Computed values

triclinic K2Zr7Cl18 (P-1)
functional: r2SCAN+rVV10
nearest neighbours (Zr–Cl): 2.48 Å
nearest neighbours (K–Cl): 3.42 Å

Cd3GeSe2F6 (C2/m)
functional: r2SCAN
nearest neighbours (Ge–F): 1.81 Å
nearest neighbours (Cd–Se): 2.53 Å

monoclinic K2PaTe3 (C2/m)
functional: r2SCAN+rVV10
nearest neighbours (Pa–Te): 3.11 Å
nearest neighbours (K–Te): 3.36 Å

tetragonal Rb4U3Se10 (I4/mmm)
functional: r2SCAN+rVV10
nearest neighbours (U–Se): 2.60 Å
nearest neighbours (Rb–Se): 3.43 Å

La3ZnGa (Fmmm)
functional: r2SCAN
nearest neighbours (Zn–Zn): 2.51 Å
nearest neighbours (La–Ga): 3.14 Å
nearest neighbours (La–La): 3.20 Å

orthorhombic CsLiO (Cmce)
functional: r2SCAN+rVV10
nearest neighbours (Li–O): 1.91 Å
nearest neighbours (Cs–O): 2.98 Å

tetragonal Hf2InGa (P4/mmm)
functional: r2SCAN
nearest neighbours (Hf–Ga): 2.89 Å
nearest neighbours (In–In): 3.04 Å

tetragonal LiGa3I4 (I4/mmm)
functional: r2SCAN+rVV10
nearest neighbours (Li–I): 2.97 Å
nearest neighbours (Ga–I): 3.18 Å

tetragonal TaPt9Cu2 (P4/mmm)
functional: r2SCAN
nearest neighbours (Pt–Cu): 2.70 Å
nearest neighbours (Pt–Pt): 2.74 Å
nearest neighbours (Ta–Pt): 2.76 Å

rhombohedral ZnGa6Al12 (R-3)
functional: r2SCAN
nearest neighbours (Ga–Ga): 2.65 Å
nearest neighbours (Ga–Al): 2.66 Å
nearest neighbours (Zn–Al): 2.68 Å

CrPd14Ga (P4/mmm)
functional: r2SCAN
nearest neighbours (Cr–Pd): 2.72 Å
nearest neighbours (Pd–Ga): 2.72 Å
nearest neighbours (Pd–Pd): 2.72 Å

monoclinic Sc4CTe2Se (P2/m)
functional: r2SCAN
nearest neighbours (Sc–C): 2.30 Å
nearest neighbours (Sc–Se): 2.69 Å
nearest neighbours (Sc–Te): 2.86 Å

orthorhombic Cu7As (Pmmn)
functional: r2SCAN+rVV10
nearest neighbours (Cu–Cu): 2.49 Å
nearest neighbours (Cu–As): 2.55 Å

hexagonal Sc3IrPd2Al3 (P-62m)
functional: r2SCAN
nearest neighbours (Pd–Al): 2.59 Å
nearest neighbours (Ir–Al): 2.60 Å
nearest neighbours (Sc–Ir): 2.72 Å

tetragonal ZrAgSn2 (P4/nmm)
functional: r2SCAN
nearest neighbours (Ag–Sn): 2.86 Å
nearest neighbours (Sn–Sn): 2.95 Å
nearest neighbours (Zr–Sn): 3.03 Å

orthorhombic Pd2CuSn (Pmmn)
functional: r2SCAN
nearest neighbours (Pd–Cu): 2.72 Å
nearest neighbours (Pd–Sn): 2.73 Å

cubic SrCu4F12 (Im-3)
functional: r2SCAN
nearest neighbours (Cu–F): 1.93 Å
nearest neighbours (Sr–F): 2.61 Å

monoclinic TiSnF6 (C2/c)
functional: r2SCAN
nearest neighbours (Ti–F): 1.83 Å
nearest neighbours (Sn–F): 2.19 Å

monoclinic NaTl2BiF6 (P2_1/c)
functional: r2SCAN
nearest neighbours (Bi–F): 2.26 Å
nearest neighbours (Na–F): 2.28 Å
nearest neighbours (Tl–F): 2.81 Å

monoclinic K2SnI2Br2 (C2/m)
functional: r2SCAN+rVV10
nearest neighbours (Sn–Br): 2.91 Å
nearest neighbours (K–Br): 3.17 Å
nearest neighbours (Sn–I): 3.21 Å

SrYRh2 (P4/mmm)
functional: r2SCAN
nearest neighbours (Y–Rh): 2.90 Å
nearest neighbours (Sr–Rh): 3.18 Å

tetragonal TaWRh6 (P4/mmm)
functional: r2SCAN
nearest neighbours (Rh–Rh): 2.68 Å
nearest neighbours (W–Rh): 2.70 Å
nearest neighbours (Ta–Rh): 2.72 Å

C28H26CuN4O6 (P-1)
functional: r2SCAN+rVV10
nearest neighbours (N–H): 1.02 Å
nearest neighbours (H–C): 1.08 Å
nearest neighbours (C–O): 1.22 Å
nearest neighbours (N–C): 1.35 Å
nearest neighbours (C–C): 1.37 Å
nearest neighbours (Cu–O): 1.93 Å

monoclinic Ag4FeF8 (C2/m)
functional: r2SCAN+U
nearest neighbours (Fe–F): 1.93 Å
nearest neighbours (Ag–F): 2.23 Å

ScCo4Ga8 (I4/mmm)
functional: r2SCAN
nearest neighbours (Co–Ga): 2.46 Å
nearest neighbours (Sc–Ga): 2.79 Å

monoclinic Ag3ZnF6 (P2_1/c)
functional: r2SCAN
nearest neighbours (Zn–F): 1.97 Å
nearest neighbours (Ag–F): 2.12 Å

Pb5V3O12F (P63/m)
functional: r2SCAN
nearest neighbours (V–O): 1.71 Å
nearest neighbours (Pb–O): 2.43 Å
nearest neighbours (Pb–F): 2.49 Å

cubic Rb2KLuI6 (Fm-3m)
functional: r2SCAN+rVV10
nearest neighbours (Lu–I): 2.94 Å
nearest neighbours (K–I): 3.25 Å
nearest neighbours (Rb–I): 4.38 Å

hexagonal Cu3Sb (copper(I) antimonide) (P6_3/mmc)
functional: r2SCAN
nearest neighbours (Cu–Cu): 2.56 Å
nearest neighbours (Cu–Sb): 2.76 Å

orthorhombic YRhPt (Imma)
functional: r2SCAN
nearest neighbours (Rh–Rh): 2.67 Å
nearest neighbours (Rh–Pt): 2.68 Å
nearest neighbours (Y–Pt): 3.13 Å

orthorhombic Sr3InAlSi2 (Imm2)
functional: r2SCAN
nearest neighbours (Al–Si): 2.52 Å
nearest neighbours (In–Si): 2.65 Å
nearest neighbours (Sr–Si): 3.30 Å
nearest neighbours (Sr–Al): 3.31 Å

tetragonal La2Sc2Ga2O (I4/mmm)
functional: r2SCAN
nearest neighbours (Sc–O): 2.20 Å
nearest neighbours (La–O): 2.73 Å
nearest neighbours (Sc–Ga): 2.96 Å